First-principles data

rhombohedral BiFeO3 (R3c), +2.4% biaxial strain in the (0001) plane by WC -> electron effective mass m* 3.12 m_0
tetragonal Sr2ZrPbO6 (No. 99) by DFT-PBE -> electron effective mass m* 0.25 m_0
GeSc2TiO6 (R3), +1% biaxial strain in the (0001) plane by DFT-PBEsol -> electron effective mass m* 2.49 m_0
monoclinic GeSi2O6 (No. 5), +2.4% uniaxial strain parallel to [100] by DFT (LDA) -> electron effective mass m* 0.60 m_0